| compound | case | functional | remark | result |
|---|---|---|---|---|
| unsupported 6-cation-layer (010) slab cleaved from ferroelectric o-ZrO2 (Pca21) | polar axis ∥ c, surface O-to-F exchange (2 F per O) at a coverage of 2 exchanged O per 27 Å² on each face | HSE06 on r2SCAN+rVV10 geometries | not checked against measurements; it may have no barrier to the lower form; only metastable; the k-mesh can miss a band edge | ionization energy of the surface with the higher vacuum level 10.55 eV; IE (lower-E_vac face) 8.59 eV; depth of the conduction band minimum below the higher of the two surface vacuum levels 5.11 eV; electron affinity (EA) on the lower-vacuum-level side 3.15 eV; computed VBM–CBM gap (counting any surface states) 5.4 eV |
| substrate-free HfO2 film 8 cation layers thick, cut parallel to the (112) plane of the tetragonal P42/nmc crystal | indexed with a = 3.6 Å, b = 3.6 Å, c = 5.2 Å, coverage of 3 HCl per 36 Å² on each surface | one-shot HSE06 on r2SCAN+rVV10 orbitals and geometries | not checked against measurements; it may have no barrier to the lower form; sensitive to the arrangement of H; only metastable; the k-mesh can miss a band edge | mean IE of the two faces 8.74 eV; χ (mean of both faces) 3.54 eV; computed VBM–CBM gap (counting any surface states) 5.2 eV |
| isolated slab with 6 metal-atom layers built from bulk antipolar Pbca Hf0.5Zr0.5O2 in the (100) orientation | indexing cell: 10.0 × 5.2 × 5.1 Å, cation order: alternating Hf/Zr planes, H2O coverage: 3 per 27 Å² cell on each face | r2SCAN+rVV10 | not checked against measurements; some molecules are loosely bound and turn easily; sensitive to the arrangement of H; the k-mesh can miss a band edge | ionization energy of the surface with the higher vacuum level 7.85 eV; IE (lower-E_vac face) 6.47 eV; depth of the conduction band minimum below the higher of the two surface vacuum levels 3.27 eV; electron affinity (EA) on the lower-vacuum-level side 1.89 eV; computed VBM–CBM gap (counting any surface states) 4.6 eV |